Computed values

InPd6W (#123), neutral missing W atom, 32-atom cell, μi = μi(pure element) by PET-OMAD-S (machine-learned potential) => formation energy E_f 0.5 eV